formula  case  theory  remark  lattice parameter a [angstrom]  cell length c [angstrom]
layered hexagonal (held flat) Zn0.67Mg0.33O with Zr on 2.08% of the cation sites and compensating vacancies on 2.08% of the cation sites  stress-free, one quasi-random Zn30Mg16ZrO48 cell  DFT-PBEsol  not checked against measurements  3.441  4.407
layered hexagonal phase of AlN with an iron cation fraction of 4.17%, constrained to stay flat  fully relaxed, single Al46Fe2N48 SQS  DFT-PBEsol  not checked against measurements  3.305  4.155